| Compound | Symmetry | Functional | E_form [eV per atom] |
|---|---|---|---|
| rhombohedral Y2Fe12Co5 | R-3m | r2SCAN | 0.0 |
| hexagonal CeGdH2Cl4 | P-6m2 | r²SCAN+rVV10 | -2.1 |
| rhombohedral Sr2PbUS6 | R3 | r²SCAN+rVV10 | -1.6 |
| orthorhombic CaAu4In | Cmmm | r2SCAN | -0.5 |
| triclinic Tl2AgVBr6 | P-1 | r²SCAN+U+rVV10 | -0.9 |
| orthorhombic Fe3Sn | Pmmn | r2SCAN | 0.1 |
| monoclinic ordered Ba1.5Ca0.5Pd | C2/m | r²SCAN+rVV10 | -0.4 |
| BaNiGa | C2/m | r²SCAN+rVV10 | -0.3 |
| monoclinic LiSb(BO3)2 | P2_1/c | r2SCAN | -2.2 |
| orthorhombic Fr2CoSiO4 | Cmc2_1 | r²SCAN+U | -2.2 |
| monoclinic Cu3In2(PO4)4 | P2_1/c | r²SCAN+U | -2.0 |
| orthorhombic CeAmPo6 | Amm2 | r²SCAN+rVV10 | -0.9 |
| YbCrO3 | Pnma | r²SCAN+U | -3.0 |
| monoclinic Li2SrNpCl8 | P2/m | r²SCAN+rVV10 | -2.3 |
| rhombohedral Ni3Co3S8 | R-3m | r2SCAN | -0.5 |
| orthorhombic KPtPaS3 | Cmcm | r2SCAN | -1.5 |
| orthorhombic La3Cu3Al | Cmcm | r2SCAN | -0.3 |
| monoclinic V6MoGe2 | C2/m | r2SCAN | -0.3 |
| hexagonal MnFeP | P-62m | r2SCAN | -0.5 |
| BaHgO2 | P6322 | r2SCAN | -1.7 |
| monoclinic CrFe3Ni6 | P2_1/m | r2SCAN | 0.0 |
| Gd5Ga3 | P4/ncc | r2SCAN | -0.5 |
| PdCuIn4 | P4/mmm | r2SCAN | -0.3 |
| monoclinic Na3ScPu2Te6 | C2/m | r²SCAN+rVV10 | -1.4 |